[HSEsol] tetragonal germanium dioxide, Y_{Ge} defect, global-minimum configuration found for each charge state (remark: the supercell may bias an open shell's anisotropy; not checked against measurements): lowest principal value of the elastic dipole (positive if it expands the crystal) (charge +1, Fermi level at the valence band top) = 24.6 eV, middle principal value of the elastic dipole (positive if it expands the crystal) (charge +1, Fermi level at the valence band top) = 26.0 eV, highest principal value of the elastic dipole (positive if it expands the crystal) (charge +1, Fermi level at the valence band top) = 37.1 eV
[r²SCAN+rVV10//rev-vdW-DF2] *BHCl2 → *BHCl + *Cl over Mo(110) (remark: not checked against measurements): reaction energy (each species adsorbed separately) = -1.06 eV
[DFT (PBEsol)] tetragonal (P42/nmc) Hf0.5Zr0.5O2 with La on 3.12% of the cation sites, Y on 3.12% of the cation sites and compensating vacancies on 1.56% of the O sites, stress-free, one quasi-random Hf15Zr15LaYO63 cell (remark: not checked against measurements; the tetragonal cell is distorted, and is tetragonal only on average): computed band gap (counting any defect levels) = 4.0 eV
[DD-RSH-CAM] arsenic triselenide (#12), H_{i} defect: distance from the H atom to its nearest neighbour, Se (charge +1) = 1.46 Å, distance from the H atom to its nearest neighbour, Se (charge -1) = 1.48 Å
[rev-vdW-DF2 on r²SCAN+rVV10 geometries] amorphous silicon oxyfluoride (SiOF) whose F atomic fraction is 7% (represented by Si36F8O68), reaction Si-F + HBr → Si-Br + HF of one molecule with one Si-F bond, at one typical bond of length 1.58 Å, where the Si under attack is bound to F at 1.58 Å and three O at 1.60, 1.62 and 1.62 Å, and the departing F to 1 Si (remark: not checked against measurements; the glass is a bond-switching model): energy of the molecule beside the bond before it reacts (relative to the free gas and the empty glass) = -0.37 eV
[r²SCAN+rVV10] RuCpEt(CO)2 adsorbed on bare θ-TaN(0001), ending in Ta, coverage 1.12 per nm², intact (remark: the surface is metastable, as it has a lower form; at best metastable, as a reacted form is lower in r2SCAN+rVV10): deformation energy of the surface = 0.47 eV, deformation energy of the adsorbate = 6.64 eV, interaction energy of the deformed adsorbate and surface = -13.63 eV, nonlocal dispersion term of the adsorption energy = -1.14 eV
[LAK with a full core hole on r²SCAN geometries] amorphous In-Ga-Zn-O (In:Ga:Zn = 1:3:6), O atom (neighbours Zn at 1.91 Å (which has 3 O), Zn at 1.96 Å (5 O), In at 2.08 Å (4 O); 2.77 Å from the defect) at an O vacancy (charge 0; the missing O was bonded to 1 In, 1 Ga and 2 Zn; nearest metals Ga at 1.7 Å, Zn at 1.7 Å, Zn at 1.9 Å, In at 2.8 Å and Ga at 3.5 Å), 1 eV broadening, energies calibrated against the measured ZnO peak (remark: not checked against measurements; a learned potential made the glass): peak cross-section of the O K-edge absorption (1st of 3 peaks) = 0.88 Mb, peak cross-section of the O K-edge absorption (2nd of 3 peaks) = 0.41 Mb, peak cross-section of the O K-edge absorption (3rd of 3 peaks) = 0.45 Mb
[DFT (r2SCAN)] indium gallium oxide (amorphous, 1 In per 1 Ga), In atom (with a share of the trapped electrons; neighbours O at 2.14, 2.16 and 2.17 Å; nearest metal Ga at 2.67 Å; 3.5 Å from the defect) at interstitial H (charge -1; as a hydroxyl; nearest metals Ga at 2.4 Å, Ga at 2.5 Å, In at 2.7 Å, In at 2.7 Å and Ga at 2.7 Å) (remark: not checked against measurements; a learned potential made the glass; metals trap two of the electrons, and in HSE06 such forms are almost never as stable as charge +1; includes a lasting rearrangement of the glass; without the cell's charged background, about 0.2 eV higher per unit of positive charge; with the core hole its sign may differ): initial-state In 1s binding-energy shift (relative to its element's mean in the defect-free film) = -0.05 eV, initial-state In 1s binding-energy shift (relative to the same atom without the defect) = -0.30 eV
[ωB97M-V//ωB97X-D3(BJ)] the gas-phase ion-pair formation e⁻ + Ru(CO)4(thf) → Ru(CO)3(thf)⁻ + CO⁺ + e⁻, thf: tetrahydrofuran (remark: not checked against measurements): thermochemical threshold energy at 0 K = 14.62 eV
[RPBE//rev-vdW-DF2] reaction Rh(MeCp)(chd)* + H* → Rh(chd)* + MeCpH* on Rh(111), MeCpH: 1-methylcyclopentadiene, chd: 1,3-cyclohexadiene (remark: this method puts whole depositions too far uphill): reaction energy (each species adsorbed separately) = -1.17 eV
[rev-vdW-DF2] solid Hf(C5H5)2(CH6B)2 (CH6B has SMILES [BH3-]C), molecular crystal, space group Pna21, 4 formula units per primitive cell, hypothetical packing copied from the Zr analogue: density = 1.897 g/cm³, shortest lattice constant = 9.204 Å, middle lattice constant = 9.236 Å, longest lattice constant = 15.091 Å
[hybrid DFT (HSE06)] H interstitial near the Si4O5N2–Si(001) interface, interface 1, 2.4 Å deep in Si, 2 bonded Si neighbours when charged +1, 1 when charged -1 (remark: one site in one model; a metastable level; its depth differs with its charge; this method missed its lab check; includes rebonding): vertical level above valence band of Si (charge -1 to 0) = 0.37 eV, relaxation energy after the vertical transition (charge -1 to 0) = 0.34 eV, mass-weighted displacement ΔQ between the charge states (0/-1) = 7.4 amu^½ Å
[DLPNO-CCSD(T)/CBS//B3LYP-D4 plus ωB97M-V/SMD solvation] aqueous reaction H13FSi9 (SMILES F[Si]12[SiH2][SiH]3[SiH2][SiH]([SiH2][SiH]1[SiH2]3)[SiH2]2) + H2O2 → H13FOSi9 (SMILES F[Si]12O[SiH]3[SiH2][SiH]([SiH2][SiH]([SiH2]3)[SiH2]1)[SiH2]2) + H2O, purely implicit solvation in pure water, undissociated molecules at 1 M (remark: checked against only a few measurements): Gibbs energy of reaction at 25 °C = -512.7 kJ/mol
[ωB97M-V/C-PCM//B3LYP-D4] the aqueous cleavage of the Si-O bond of SiH3-OSiH3 (a cluster model of hydrogen silsesquioxane) by water (helped by H3PO4), 3 further explicit waters, etchant at 1 mol/L, direct path with no adduct (remark: this method missed its lab check): Gibbs energy of the reactant complex relative to the separated reactants (25 °C) = 35.8 kJ/mol, Gibbs energy of the transition state relative to the separated reactants (Si-O forms, Si-O breaks and 3 H transfers, 25 °C) = 85.0 kJ/mol, Gibbs energy of the product complex relative to the separated reactants (25 °C) = 34.7 kJ/mol
[DFT (PBEsol)] Cl substituting for Al at the coincidence interface of Al-terminated θ-CuAl2(001) with TiN(001), one solute atom per 0.72 nm², matched at 1:4 surface cells, rotated by 0°, TiN strained by 0.3% and 0.3% (remark: the same calculation in r2SCAN missed its lab check; an idealized interface, with no sites tried inside the TiN): Rice-Wang change in the work of separation per solute atom (negative if embrittling) (solute on the CuAl2 fracture surface) = -2.35 eV
[DFT (r2SCAN)] amorphous form of InGaZnO4, Zn atom (bonded to 4 O; 3.03 Å from the defect) at an O vacancy holding two H (charge +2; as one H on metal and a hydroxyl; the missing O was bonded to 3 In and 1 Zn; nearest metals In at 2.0 Å, In at 2.3 Å, In at 2.4 Å, Zn at 2.4 Å and Zn at 3.0 Å) (remark: such values missed their lab check; a learned potential made the glass): quadrupole coupling C_Q of ⁶⁷Zn = -15.1 MHz, field-gradient asymmetry η = 0.67